PbCdSe2 in P3m1 was studied in TASK, where its mean electron mass equals 0.41 m_e.

Within DFT (PBE), BiInS₂Te in No. 44 (at 4 GPa) is found to have a mean electron mass of 0.33 m_e.

Within GLLB-SC, Al₄GaN₆Y in No. 8 is found to have a mean electron mass of 0.31 m_e.

Within DFT (PBE), ordered Mg₀.₃₇₅Zn₀.₆₂₅O in No. 44 (+1.5% biaxial strain in the (010) plane, other dimensions held) is found to have a mean electron mass of 0.24 m_e.

ScAl3N4 in Cm (+2% biaxial strain in the (100) plane) was studied in r2SCAN meta-GGA, where its mean electron mass equals 0.33 m_e.

Within DFT-LDA, SbBN2 in R3 (on the lattice of AlBN2) is found to have a mean electron mass of 0.72 m_e.

Within DFT (PBEsol), Ce₂HfO₆ in No. 71 (+2% uniaxial strain along [100]) (remark: doubtful) is found to have a mean electron mass of 5.90 m_e.

A sheet of MoSeTe (+1.5% uniaxial strain in its plane, at right angles to a shortest lattice vector, other dimensions held) was studied in DFT (PBEsol), where its mean electron mass equals 0.57 m_e.

Within r2SCAN meta-GGA, Ba₂O₆SrW in No. 148 is found to have a mean electron mass of 0.86 m_e.

Within rVV10, B₂CdO₆Zr in No. 148 (+2% biaxial strain in the (0001) plane, other dimensions held) is found to have a mean electron mass of 0.64 m_e.

Within r2SCAN meta-GGA, ordered TlCl₀.₅Br₀.₅ in No. 123 (remark: doubtful) is found to have a mean electron mass of 0.25 m_e.

Ga₃O₆Sc in No. 146 was studied in DFT (PBE), where its mean electron mass equals 0.32 m_e.

Within DFT-LDA, HfTiO4 in I-4m2 (remark: doubtful) is found to have a mean electron mass of 0.72 m_e.

Within SCAN, O₆Pb₂TiZr in No. 25 (-0.75% biaxial strain in the (001) plane) (remark: doubtful) is found to have a mean electron mass of 1.14 m_e.

Within PBE+D3(BJ), InPS₂Te₂ in No. 5 (-1% biaxial strain in the (001) plane) (remark: doubtful: the gap is so narrow that the bands may be inverted) is found to have a mean electron mass of 0.37 m_e.

Within DFT (PBEsol), AlBBaF₂O₃ in No. 190 (+1.5% uniaxial strain along [0001]) is found to have a mean electron mass of 0.45 m_e.

Within DFT (PBE), GaScBN3 in P3m1 is found to have a mean electron mass of 0.90 m_e.

AlInN₃Y in No. 156 was studied in r2SCAN+rVV10, where its mean electron mass equals 0.47 m_e.

Within WC, Al₂CdS₄ in No. 227 (on the lattice of ZnAl2S4) is found to have a mean electron mass of 0.45 m_e.

MgZnSSe in Pmm2 (+2% uniaxial strain along [001]) was studied in DFT (PBE), where its mean electron mass equals 0.18 m_e.

Within r2SCAN meta-GGA, CGeLi₄O₆ in No. 5 (at 4 GPa) is found to have a mean electron mass of 1.46 m_e.

Within DFT (PBEsol), BaCa₂O₉Sn₃ in No. 123 (on the lattice of BaSr2Sn3O9) is found to have a mean electron mass of 0.19 m_e.

ZrO2 in P42/nmc (-4.5% biaxial strain in the (100) plane, other dimensions held) was studied in mBJ, where its mean electron mass equals 0.95 m_e.

Within r2SCAN+D3(BJ), Sn2SSe3 in P-3m1 (at 1 GPa) is found to have a mean electron mass of 0.32 m_e.